Calculated properties

Within r2SCAN with spin–orbit coupling, the sodium nickel oxide Na2NiO3 (Fddd, No. 70) is found to have a SOC-induced valence-band spin splitting of 0.00 meV, a linear-in-k valence-band spin-splitting parameter of 0.00 eV Å, a spin-splitting energy ΔE (CB) of 0.00 meV and a spin-splitting coefficient α_CB of 0.00 eV Å.

BaHfSe2S (P4/mmm) was studied in r2SCAN+rVV10, where its n(Ba 5p) per atom summed over filled states equals 6.0, its VBM-referenced center of mass of the occupied Ba 5p partial DOS equals -13.26 eV, its n(Hf 5d) per atom summed over filled states equals 2.8, its n(Se 4p) per atom summed over filled states equals 4.9, its VBM-referenced center of mass of the occupied Se 4p partial DOS equals -2.42 eV and its n(S 3p) per atom summed over filled states equals 4.9.